DFT (r2SCAN) predicts that Y3Ir3Sn (Cmcm) has a net spin moment of 0.0 μ_B/atom. hybrid DFT (HSE06) gives trigonal Ga4Al2O9 (P-3c1) a net spin moment of 0.0 μ_B/atom. r2SCAN+U predicts that orthorhombic Ni2GeO4 (Imma) has a net spin moment of 0.0 μ_B/atom. DFT (LDA) gives Th3P4-type Th3As4 a net spin moment of 0.0 μ_B/atom. DFT-PBEsol predicts that tetragonal Nb4N5 (I4/m) has a net spin moment of 0.0 μ_B/atom. DFT (r2SCAN) predicts that tetragonal Ni3Al2Si3 (P4/nmm) has a net spin moment of 0.0 μ_B/atom. r2SCAN+rVV10 gives tetragonal CsTa3Ni4Sb2 (P4/nmm) a net spin moment of 0.0 μ_B/atom. DFT (r2SCAN) predicts that trigonal Pt3AuPb4 (P-3m1) has a net spin moment of 0.0 μ_B/atom. DFT (r2SCAN) gives ScHfPt2 (Fm-3m) a net spin moment of 0.0 μ_B/atom. r2SCAN+rVV10 gives tetragonal Ag2Cd7S8 (P-4m2) a net spin moment of 0.0 μ_B/atom. DFT (r2SCAN) predicts that cubic Hf16Ni31HgAl16 (I-43m) has a net spin moment of 0.0 μ_B/atom. DFT-PBEsol predicts that Dy2Ge2O7 (P41212) (remark: 4f moments left out) has a net spin moment of 0.0 μ_B/atom. r2SCAN+rVV10 gives orthorhombic Hf2ZrGe3Sb2Te (Pnma) a net spin moment of 0.0 μ_B/atom. DFT (r2SCAN) gives hexagonal CoRh3 (P63/mmc) a net spin moment of 1.0 μ_B/atom. DFT (r2SCAN) gives HfPd5Bi2 (I4/mmm) a net spin moment of 0.0 μ_B/atom. r2SCAN+rVV10 gives monoclinic UO2Cl2·H2O (P21/m) a net spin moment of 0.0 μ_B/atom.